Computed values

MgY2CrB (P4/mmm) by DFT (LDA) => net magnetization 0.43 μB/atom
hexagonal Fe2Ga2S5 (#194) by r2SCAN+SOC (remark: not the ground state) => net magnetization 0.89 μB/atom
D019 InNi3 (10-10), 13.7 Å thick layer by DFT-HSE06 => net magnetization 0.45 μB/atom
orthorhombic Co3Fe2Mn (010) (#65), 4.0 Å thick layer by DFT-PBEsol => net magnetization 2.29 μB/atom
tetragonal Co5Si (101) (#123), 9.9 Å thick layer by DFT-HSE06 => net magnetization 1.43 μB/atom
CoNi2Cu (P4/mmm), (110) surface, 7.0 Å film by DFT-HSE06 (remark: doubtful: the cells may be in different spin or electronic states, so their differences needn't come from the stated change) => net magnetization 0.89 μB/atom
tetragonal Co4Pt (110) (#87), 4.0 Å thick layer by DFT-r2SCAN => net magnetization 1.69 μB/atom
hexagonal CoNi2Ru (11-20) (#187), 6.4 Å thick layer by DFT-r2SCAN => net magnetization 1.12 μB/atom
MnSnSe4 (P2/m), sheet, 2 layers by DFT-HSE06 => net magnetization 0.50 μB/atom
Co2IrW, slab model of the (010) surface, thickness ≈ 9 Å, indexed as {10-10} in the underlying hexagonal cell, Rh substituted for the outermost Ir by DFT-PBEsol (remark: doubtful) => net magnetization 0.27 μB/atom
LaFe2Si (R3m) by HSE12s => net magnetization 1.25 μB/atom
MnPt7Ge2 (I4/mmm), (100) surface, 7.9 Å film by DFT-r2SCAN => net magnetization 0.44 μB/atom
tetragonal Co3Cu3Ni (#107) by DFT-r2SCAN => net magnetization 0.86 μB/atom
triclinic O3RuV (010) (#2), 12.7 Å thick layer by DFT-r2SCAN (remark: doubtful) => net magnetization 0.20 μB/atom
orthorhombic Ag3Ca4Co2CuO4S4 (#21) by DFT-PBEsol (remark: doubtful) => net magnetization 0.21 μB/atom
hexagonal Co3La3Sb (#176) by N12 => net magnetization 0.17 μB/atom
IrMnTiZn, slab model of the (110) surface, thickness: approx. 8 Å by DFT-PBEsol => net magnetization 0.64 μB/atom
TmHg (Pm-3m) by DFT-HSE06 => net magnetization 0.78 μB/atom
DyCo2Ge2 (I4/mmm) by DFT-PBEsol => net magnetization 0.98 μB/atom
AlCoFe4, slab model of the (110) surface, t ≈ 8 Å, outermost Al atoms replaced with In by DFT-HSE06 => net magnetization 2.20 μB/atom
WVO4 (Pmn21), (010) surface, 9.4 Å film by DFT-HSE06 (remark: doubtful: the k-mesh, or the interpolation on it, may be too coarse) => net magnetization 0.29 μB/atom
monoclinic Br6K2V (001) (#12), 11.8 Å thick layer by DFT-r2SCAN => net magnetization 0.11 μB/atom
tetragonal CoMnSn4 (#97) by DFT (LDA) => net magnetization 0.36 μB/atom
cubic CrNb (110) (#221), 4.3 Å thick layer by PBEsol+SOC => net magnetization 0.74 μB/atom